Computed values

Calculations on Al(CH$_{3}$)$_{3}$ + CF$_{3}$ → Al(CH$_{2}$)(CH$_{3}$)$_{2}$ + CHF$_{3}$ (abstraction, gas phase) with PW6B95-D3(BJ)//ωB97X-D3(BJ) (remark: the same calculation in ωB97M-V missed its lab check on activation energies) yield an activation enthalpy at 298 K (from separated reactants, doublet path) of 24.4 kJ/mol.
Calculations on the gas-phase formation of WO(SiHCl$_{2}$)F$_{3}$ and HF from WOF$_{4}$ and SiH$_{2}$Cl$_{2}$ by silylation with CCSD(T)//ωB97X-D3(BJ) (ωB97X-V for some structures) (remark: not checked against measurements; its basis overbinds saddles with such heavy atoms, so the barrier is probably too low) yield an activation enthalpy at 298 K (from separated reactants, singlet path) of 204.3 kJ/mol.
With ωB97M-V//ωB97X-D3(BJ), we obtain for the gas-phase ligand exchange SnH3Cl + SiH4 → SnH4 + SiH3Cl (remark: not checked against measurements) an activation enthalpy at 298 K (from separated reactants, singlet path) of 154.5 kJ/mol.
With r2SCAN-D4//ωB97X-D3(BJ), we obtain for the vapor-phase oxidative addition (OA) step Co(CH$_{2}$CHCH$_{2}$)(CO)$_{2}$ + CH$_{4}$ → CoH(CH$_{2}$CHCH$_{2}$)(CH$_{3}$)(CO)$_{2}$ (remark: the same calculation in ωB97M-V missed its lab check on activation energies) an activation enthalpy at 298 K (from separated reactants, singlet path) of 104.9 kJ/mol.